Simulation summary

a-InGaZnO (In:Ga:Zn = 1:3:6), Zn atom (bonded to 4 O; to 5 O without the defect; 2.43 Å from the defect) at an O vacancy (charge 0; the missing O was bonded to 3 In and 1 Zn; nearest metals In at 2.0 Å, Zn at 2.4 Å, In at 2.5 Å, In at 2.5 Å and In at 3.0 Å); HSE06 on r2SCAN geometries (remark: such values missed their lab check; a learned potential made the glass; it may ionize in a larger cell); C_Q(⁶⁷Zn): 22.1 MHz
amorphous Ga-Zn oxide (Ga:Zn = 1:1), Zn atom (bonded to 5 O; to 4 O without the defect; 2.50 Å from the defect) at interstitial H (charge +1; as a hydroxyl; nearest metals Zn at 2.5 Å, Ga at 2.5 Å, Zn at 2.5 Å, Zn at 2.6 Å and Ga at 2.8 Å); HSE06 on r2SCAN geometries (remark: such values missed their lab check; a learned potential made the glass; includes a lasting rearrangement of the glass); C_Q(⁶⁷Zn): -15.6 MHz
amorphous InZnO_x (In/Zn = 1/3), Zn atom (bonded to 4 O; 3.14 Å from the defect) at an O vacancy with one H 3.4 Å away (charge -1; as H on metal; the missing O was bonded to 4 Zn; the metals nearest to the vacant site are In at 1.8 Å, Zn at 1.9 Å, Zn at 1.9 Å, Zn at 2.7 Å and Zn at 3.1 Å); LAK on r2SCAN geometries (remark: such values missed their lab check; a learned potential made the glass; it may ionize in a larger cell; metals trap two of the electrons, and in HSE06 such forms are almost never as stable as charge +1); C_Q(⁶⁷Zn): 10.5 MHz
amorphous In-Ga-Zn oxide (In:Ga:Zn = 2:1:1), Zn atom (bonded to 4 O; 2.91 Å from the defect) at interstitial H (charge +1; as a hydroxyl; nearest metals Zn at 2.5 Å, In at 2.6 Å, Zn at 2.7 Å, Ga at 2.9 Å and Zn at 2.9 Å); DFT (r2SCAN) (remark: such values missed their lab check; a learned potential made the glass; includes a lasting rearrangement of the glass); C_Q(⁶⁷Zn): -20.3 MHz; η (EFG): 0.52
amorphous GaZnO_x (Ga/Zn = 5/1), Zn atom (bonded to 5 O; to 4 O without the defect; 3.85 Å from the defect) at interstitial H (charge -1; as H on metal; nearest metals Ga at 1.6 Å, Zn at 2.2 Å, Zn at 2.8 Å, Ga at 2.9 Å and Ga at 3.0 Å); LAK on r2SCAN geometries (remark: such values missed their lab check; a learned potential made the glass; usually not the lowest form at this charge); C_Q(⁶⁷Zn): -11.4 MHz
amorphous In-Ga-Zn oxide (In:Ga:Zn = 2:1:3), Zn atom (bonded to 4 O at 1.89 to 2.20 Å), defect-free, quenched sample 4; LAK on r2SCAN geometries (remark: such values missed their lab check; a learned potential made the glass); C_Q(⁶⁷Zn): 29.2 MHz
a-InGaZnO (In:Ga:Zn = 1:2:1), Zn atom (bonded to 4 O; to 5 O without the defect; 2.38 Å from the defect) at interstitial H (charge -1; as a hydroxyl; nearest metals Zn at 2.3 Å, Zn at 2.4 Å, Ga at 2.6 Å, Zn at 2.8 Å and Ga at 3.1 Å); HSE06 on r2SCAN geometries (remark: such values missed their lab check; a learned potential made the glass; metals trap two of the electrons, and in HSE06 such forms are almost never as stable as charge +1; the sign means little, as η is near 1); C_Q(⁶⁷Zn): -17.8 MHz
amorphous Ga-Zn oxide (Ga:Zn = 2:1), Zn atom (bonded to 5 O; 2.87 Å from the defect) at interstitial H (charge -1; as a hydroxyl; nearest metals Zn at 2.3 Å, Ga at 2.4 Å, Ga at 2.5 Å, Ga at 2.7 Å and Ga at 2.8 Å); DFT (r2SCAN) (remark: such values missed their lab check; a learned potential made the glass; metals trap two of the electrons; includes a lasting rearrangement of the glass); C_Q(⁶⁷Zn): 13.2 MHz; η (EFG): 0.59
a-InGaZnO (In:Ga:Zn = 1:4:1), Zn atom (bonded to 4 O; 2.87 Å from the defect) at interstitial H (charge -1; as H on metal; nearest metals Zn at 1.8 Å, In at 1.9 Å, Ga at 2.9 Å, Zn at 2.9 Å and In at 3.1 Å); HSE06 on r2SCAN geometries (remark: such values missed their lab check; a learned potential made the glass; usually not the lowest form at this charge); C_Q(⁶⁷Zn): 15.8 MHz
amorphous In-Zn oxide (In:Zn = 2:1), Zn atom (bonded to 4 O; 3.75 Å from the defect) at an O vacancy holding two H (charge 0; as two H on metals; the missing O was bonded to 4 In; nearest metals In at 2.1 Å, In at 2.3 Å, In at 2.4 Å, In at 2.8 Å and Zn at 3.7 Å); LAK on r2SCAN geometries (remark: such values missed their lab check; a learned potential made the glass); C_Q(⁶⁷Zn): 19.2 MHz
amorphous InZnO_x (In/Zn = 5/1), Zn atom (bonded to 4 O; 3.11 Å from the defect) at an O vacancy holding one H (charge +1; as H on metal; the missing O was bonded to 3 In; nearest metals In at 2.0 Å, In at 2.0 Å, In at 2.2 Å, Zn at 3.3 Å and In at 3.6 Å); DFT (r2SCAN) (remark: such values missed their lab check; a learned potential made the glass); C_Q(⁶⁷Zn): 13.1 MHz; η (EFG): 0.80
amorphous Ga-Zn oxide (Ga:Zn = 1:5), Zn atom (bonded to 4 O; 3.84 Å from the defect) at interstitial H (charge -1; as a hydroxyl; nearest metals Zn at 2.4 Å, Zn at 2.5 Å, Zn at 2.5 Å, Zn at 2.8 Å and Zn at 3.1 Å); DFT (r2SCAN) (remark: such values missed their lab check; a learned potential made the glass; it may ionize in a larger cell; metals trap two of the electrons, and in HSE06 such forms are almost never as stable as charge +1); C_Q(⁶⁷Zn): 31.3 MHz; η (EFG): 0.20